Calculated properties

an O vacancy near the interface of amorphous HfO2 on amorphous InGaZn4O7, 3.7 Å into the amorphous HfO2 from interface 1, at a site bonded to 3 Hf / TASK (remark: one site in one model; shallow levels aren't counted; the defect moves or rebonds away from this site; a lower structure may be missing) / q for E$_{VBM}$ ≤ E$_{F}$ ≤ E$_{CBM}$ in a-InGaZn$_{4}$O$_{7}$ 2 e
near-interface Si_Zn in an a-Al$_{2}$O$_{3}$/a-InGaZn$_{4}$O$_{7}$ stack, 2.6 Å into the a-InGaZn$_{4}$O$_{7}$ from interface 1 / TASK (remark: one site in one model; shallow levels aren't counted) / q for E$_{VBM}$ ≤ E$_{F}$ ≤ E$_{CBM}$ in a-InGaZn$_{4}$O$_{7}$ 2 e